DFT results

We ran r2SCAN on r2SCAN+rVV10 geometries on a surface W atom (bonded to O and 10 W, and to O of the adsorbate; 1.1 Å below the adsorbate-free surface's top heavy atom; one of 4 alike) beside reacted RuO4 (split into O2Ru (on W) and 2 × O (on W)) on W(110), with half a layer of O in threefold hollows (2×1) (coverage 0.88 per nm²) (remark: other products may be lower) and found that its ground-state partial charge on W from Bader analysis is 0.80 e, its Bader charge on W in the core-hole state, including the charge of the hole is 0.25 e and its highest minus lowest initial-state W 4f7/2 core-level shift (CLS) among like atoms is 0.23 eV. When vacancy-mediated tungsten diffusion in rhodium aluminide (RhAl) (Pm-3m, No. 221) (on Al's site, paired with a vacancy of Al) is calculated with r2SCAN, the Bader atomic charge of tungsten in the transition-state configuration is 1.00 e, the W magnetic moment at the saddle point is 0.75 Bohr magnetons, the relaxation volume at the saddle point is 6.5 Å³ and the closest W-Rh contact in the saddle-point configuration is 2.31 Å.